Simulation summary

r²SCAN+rVV10 gives tetragonal (P42/nmc) Hf0.5Zr0.5O2 with Gd on 12.5% of the cation sites, Si on 6.25% of the cation sites and compensating vacancies on 3.12% of the O sites (stress-free, one quasi-random Hf13Zr13Gd4Si2O62 cell) (remark: the tetragonal cell is distorted, and is tetragonal only on average) a mean Born dynamical charge of Gd of 4.04 e, a mean Born dynamical charge of Hf of 5.22 e, a mean Born dynamical charge of Zr of 5.30 e, a mean Born dynamical charge of Si of 3.85 e and a mean Born dynamical charge of O of -2.59 e.